DFT results

## α-cristobalite SiO2(101) with 4.9 single silanols per nm², O atom (in C4H10GaO3; bonded to H and O; donating an H bond to O) of the adsorbed product of the step O-GaEt2* + O3 → O-GaEt(CH2CH2-OOOH)* (earlier: GaEt3 binds at O-H and loses Et as C2H6), coverage 0.61 per nm²
HSE06 ΔSCF on r2SCAN+rVV10 geometries results
remark: its lab check passed, but had no case like this; the product may have lower forms; less sure, as electrons probably drifted into a level that the hole pulls down
O 1s binding energy (referenced to the vacuum level of the adsorbate-free surface, calibrated to one measured line): 538.83 eV
O 1s CLS relative to the substrate component: 0.87 eV

## rhombohedral perovskite lanthanum aluminate, W at an interstitial site
r²SCAN results
remark: the guest may have taken a host atom's site
nearest-neighbor W-O distance (charge state +6): 1.83 Å
nearest-neighbor W-O distance (charge state +5): 1.90 Å

## O interstitial near the SiO₂/4H-SiC(11-20) interface, 1.1 Å into the 4H-SiC from interface 2, bonded to 2 Si at charge 0, bonded to 2 Si at charge -2
HSE results
remark: one site in one model; its rebonding leaves an atom further out short of a bond; its depth differs with its charge
net spin magnetic moment in charge state -2: 0.00 μB
distance from the O atom to its nearest bonded neighbor, Si, in the -2 charge state: 1.641 Å
IAO charge of the O atom, charge state -2: -0.92 e

## amorphous Si₂N₂O surface with 1.7 NH₂/nm², 3.4 OH/nm² and 3.4 NH/nm², etch step (*NH)2(*O)Si(OH) + HF(g) + HF(g) → (*NH)2(*O)SiF + HF(g) + H2O(g) (HF replacing OH, with a second HF as the proton's relay), fourfold-coordinated Si, initially 1.62/1.66 Å from its O neighbors and 1.70/1.73 Å from its N neighbors, 1.62 Å bond dissociates, 1.18 nm² simulation cell
r2SCAN+rVV10 results
remark: one patch of a glass that a learned potential made; one site of one small amorphous model; the surface is metastable, as it has a lower form
zero-point energy correction to the co-adsorption energy of the two reactant molecules: 0.09 eV